DFT results

## BaGa2 (space group P4/nmm), Cd substituting for Ga (site 2 of 2), 1 in 16
PBEsol results
substitution energy: 0.52 eV

## ordered RbPbCl1.5I0.5Br (space group Pmm2)
MACE-MPA-0 (machine-learned potential) results
energy of formation: -1.44 eV/atom

## ordered TiW0.5Mo0.5Al6 (space group I4/mmm)
revPBE results
density of states within about 0.4 eV of the Fermi level: 0.334 states/eV per atom

## Co4Cu5Si3 (space group P-43m)
r2SCAN results
remark: doubtful: it includes the strain energy of another functional's geometry
energy of formation: 0.28 eV/atom

## YLaO3 (space group P3m1), O(i)× center, 30 atoms per supercell, pure elements as reference
PBE results
remark: doubtful: it includes the strain energy of another functional's geometry
defect formation energy: 0.82 eV

## ordered HfS0.5Se1.5 (space group P3m1), S(Hf)× center (next to 6 Se), 24 atoms per supercell, pure elements as reference
LDA results
remark: doubtful: it includes the strain energy of another functional's geometry
defect formation energy: 5.18 eV

## montroydite (HgO), V(O)× center, 32-atom simulation cell
HSE06 results
calculated widest gap near the Fermi level: 2.548 eV
calculated gap between filled and empty levels: 2.548 eV
experimental value: undoped HgO (montroydite, Pnma): band gap 1.9 eV

## Pt5S3Se7 (space group P3m1)
rev-vdW-DF2 results
lattice constant a: 3.720 Å
lattice constant c: 24.82 Å